Calculated properties

Crystal; Space group; Theory; Density [g/cm³]; Energy above competing phases [meV/atom]; Cohesive energy [eV/atom]
sodium lead titanium oxide Na2PbTiO4; P4/nmm; r2SCAN; 4.79; 82; 4.85